formula; symmetry; case; functional; remark; result; experiment
BaTa2O6; Pmma; (001) surface, ending in half a plane of O over O, from the bulk band edges; DFT-r2SCAN; -; electron affinity 3.9 eV; -
rock salt AlN(100) slab; -; AlN-terminated, with AlN beneath, from the bulk band edges; DFT-HSE06; -; electron affinity -0.8 eV; AlN (P63mc): electron affinity = 1.9 eV
CaIn2P2; P63/mmc; (10-10) surface, ending in In (out of InP) over P (out of InP) and Ca, from the bulk band edges; DFT-HSE06; -; ionization energy 3.1 eV; -
triclinic K2Zn(H2P2O7)2·2H2O; P-1; potassium vacancy; r²SCAN with HSE06 band edges; further charges may be stable; "zero phonon line (electron capture at charge 0) 5.07 eV; relaxation energy (electron capture at charge 0) 1.76 eV; mean phonon energy (electron capture at charge 0) 104 meV; lower bound on the Huang Rhys factor (electron capture at charge 0) 16.9; classical barrier to nonradiative capture (electron capture at charge 0) 1.55 eV; emission peak if radiative (electron capture at charge 0) 3.30 eV"; -
hexagonal Mg3BN3; -; silicon dopant on a boron site, under the most favorable growth conditions for the defect; r²SCAN with HSE06 band edges; -; formation energy with Fermi level in mid gap 3.28 eV; -
orthorhombic SrHfO3; Pnma; cobalt dopant on a hafnium site; r²SCAN with HSE06 band edges; -; "unpaired electrons (charge +2) 3; unpaired electrons (charge +1) 2; unpaired electrons (charge 0) 1; unpaired electrons (charge -1) 0.00; unpaired electrons (charge -2) 3; unpaired electrons (charge -3) 2"; -
monoclinic LiN3; C2/m; lithium vacancy, reservoirs: phases into which the host would decompose; r²SCAN with HSE06 band edges; -; formation energy with Fermi level in mid gap 1.19 eV; -
HoTaO4; C2/c; Zr on Ho's site; r²SCAN with HSE06 band edges; 4f levels left out; "transition level above valence band (+1/0) 4.72 eV; transition level below conduction band (+1/0) 1.00 eV"; -
orthorhombic KPrF4(100) slab; Pnma; terminated by half a plane of F, with 2 F and F beneath; DFT-r2SCAN; 4f levels left out; "filled surface states above valence top 0.39 eV; empty surface states below conduction bottom 1.11 eV; tensile surface stress averaged over directions 0.9 N/m"; -
Bi3In5S12; C2/m; Sn on Bi's site, site 4i at 0.45 0 0.29; r²SCAN with HSE06 band edges; -; emission width at 300 K (electron capture at charge 0) 0.40 eV; -
tetragonal MgCd2ZnTe4(110) slab; I-4; Te-terminated, with MgCd beneath, from the bulk band edges; DFT-HSE06; -; ionization energy 5.8 eV; -
monoclinic Rb2AgAs3Se6; P21/c; self-trapped electron; r²SCAN+rVV10; no self-trapped carrier was found; trapping energy 0.00 eV; -
orthorhombic VO2(010) slab; Pca21; O-terminated, with V, O and O beneath, from the bulk band edges; r²SCAN+U; -; ionization energy 6.5 eV; -
orthorhombic ZrRhGe(100) slab; Pnma; Zr-terminated, with Rh beneath; DFT-r2SCAN; -; outer atoms move out from slab middle (Zr) -0.27 Å; -
Rh0.75Fe0.25Ga3; P42/mnm; random alloy; DFT-r2SCAN; -; mean sizes of spin moments in atomic spheres (Fe) 1.12 μB; -
2H-MoTe2; P63/mmc; Mo vacancy, in the growth that favours it most; r²SCAN+rVV10 with HSE06 band edges; -; formation energy with Fermi level at valence band top (charge -4) 7.45 eV; -
hexagonal Zn4InGaO7; P63/mmc; neutral indium vacancy, in the indium-rich limit; DFT-r2SCAN; -; "unrelaxed formation energy 10.19 eV; change of net moment 3 μB"; -
alpha-SnO; P4/nmm; gallium dopant on a tin site next to an oxygen vacancy; DFT-HSE06; -; "net spin moment (charge +1) 0 μB; net spin moment (charge -1) 0 μB"; -
HgZnSe2; I-42d; Se on Zn's site; DD-RSH-CAM; further charges may be stable; "transition level above valence band (+2/+1) 0.43 eV; transition level below conduction band (+2/+1) 0.93 eV; transition level above valence band (+1/0) 0.61 eV; transition level below conduction band (+1/0) 0.75 eV"; -
cubic Mg3Al2Si3O12; Ia-3d; magnesium antisite on the aluminum site; r²SCAN with HSE06 band edges; further charges may be stable; emission width at 300 K (electron capture at charge 0) 0.99 eV; -
monoclinic Hf2TiS6; C2/m; native titanium interstitial; r²SCAN+rVV10 with HSE06 band edges; further charges may be stable; "transition level above valence band (+1/0) 1.30 eV; transition level below conduction band (+1/0) 0.00 eV"; -
K2HgCl4·H2O; Pbam; (001) surface, ending in K2Cl2 over HgO, from the bulk band edges; DFT-r2SCAN; -; ionization energy 6.2 eV; -
rhombohedral Zr3Pt4(11-20) slab; R-3; terminated by half a plane of Pt, with Zr beneath; DFT-r2SCAN; -; surface energy 1.6 J/m2; -
orthorhombic LiHSeO3(001) slab; P212121; O-terminated, with Li beneath; DFT-r2SCAN; -; outer atoms move out from slab middle (O) -0.02 Å; -